Calculated properties

Zn3Al (C2/m), biaxial ε_∥ = +2%, (010) plane by HISS → calculated band gap 0.00 eV
PbSnS2 (Pmc2_1) by rVV10 → lattice constant a 4.152 Å, lattice constant b 4.369 Å, lattice constant c 11.70 Å, density 6.105 g/cm³, mean distance to the nearest neighbour 2.704 Å [experimental value: PbSnS2 (teallite, GeS type, Pnma): density = 6.501 g/cm³ (298 K, X-ray diffraction)]
CaAuO2 (C2/m) by PBEsol → volume 13.8 Å³/atom
CoPtSi4 (P4/mmm) by BEEF-vdW → density of states within about 0.2 eV of the Fermi level 0.222 states/eV per atom, shear modulus (Hill average) 46.92 GPa, Young's modulus (Hill average) 128.0 GPa, elastic constant C11 233.4 GPa, elastic constant C12 88.38 GPa, elastic constant C13 139.3 GPa
CaRu2S6 (P-31m) by PBEsol → calculated band gap 0.00 eV
PtSe2I6 (P-1) by rVV10 → density 5.628 g/cm³, mean distance to the nearest neighbour 2.624 Å, lattice constant c 10.15 Å, mean distance from the I site to its first shell of neighbours 2.695 Å
Pb4SSe2Te (R3m) by HSE06 → volume 29.9 Å³/atom
Nb2Au (P-1) by SevenNet-l3i5 (machine-learned potential) (remark: doubtful: it relaxed to a cell whose proportions differ from the given one's by over 8%) → highest zone-centre vibration of the computed cell 209.0 cm⁻¹
Rb2AgTlI4 (P2/m) by WC (remark: doubtful) → hole mass (harmonic mean over directions) 1.367 m_e
RhAuCuZn (Pmmm) by HSE06 → density of states within about 0.2 eV of the Fermi level 0.399 states/eV per atom, mean Fermi velocity 5.412 10⁵ m/s
Cu2CdGeS2Te2 (C2) by HSE06 → mean distance from Cu to its 2 nearest neighbours 2.326 Å
YTaGa (P4/nmm) by PBEsol → elastic constant C33 151.8 GPa, elastic constant C44 51.27 GPa, Drude plasma energy (mean over directions) 3.504 eV, Drude plasma energy (in the basal plane) 4.127 eV, resistivity times mean free path, ρλ (mean over directions) 19.07 10⁻¹⁶ Ω m², resistivity times mean free path, ρλ (in the basal plane) 14.20 10⁻¹⁶ Ω m²